[DFT (r2SCAN)] GeSb2Te4 (R-3m, #166), Mg_Sb defect, 1 of 8 replaced: density of states within about 0.4 eV of the Fermi energy = 0.359 states/eV per atom
[DFT (PBE)] AlGaN2 (Cm): V/N = 11.2 Å³/atom
[DFT (PBEsol)] α-quartz GeO2 (P3221), (0001) surface, 9.5 Å film: valence band maximum below the vacuum level = 8.24 eV
[DFT (r2SCAN)] AuCu3-type YIn3 (Pm-3m), (111) surface, 5.3 Å film: surface formation energy = 0.80 J/m2
[DFT (PBEsol)] (11-20)-oriented PbSnSe2 surface (R-3m, #166), 6.4 Å slab: work function Φ = 4.18 eV
[DFT (PBE)] ilmenite-type LiTaO3 (R-3), (0001) surface, 9.7 Å film: CBM depth below vacuum = 2.17 eV
[SevenNet-0 (machine-learned potential)] (111)-oriented AuSn2 surface (Fm-3m, #225), 3.9 Å slab: surface formation energy = 0.26 J/m2
[DFT (PBEsol)] (010)-oriented Si3GeC2 surface (Cc, #9), 5.1 Å slab: mean NN distance = 1.939 Å, distance between the top and bottom atomic planes of the slab = 4.831 Å, shortest interatomic contact = 1.809 Å
[DFT (PBE)] (110)-oriented Ta2O5 surface (Cmmm, #65), 11.1 Å slab: CBM depth below vacuum = 4.07 eV; vs observed: Ta2O5 (phase not stated): electron affinity 3.3 eV
[PBE+U] AgMnPO4 (P-1, #2), Sn_P defect (site 1 of 2), 1 of 4 replaced: cell spin magnetic moment = 19 Bohr magnetons, largest local magnetic moment (spin contribution) = 4.670 Bohr magnetons
[DFT (PBEsol)] Ru2Co3Si5 (P4/mmm): a-axis lattice constant = 2.865 Å, unit-cell edge length c = 13.65 Å, crystal density = 7.697 g/cc, mean NN distance = 2.424 Å, shortest interatomic contact = 2.403 Å
[EAM (force field)] WMoAl6 (P-1) (remark: doubtful: it relaxed to a cell whose proportions differ from the given one's by over 8%): V/N = 16.8 Å³/atom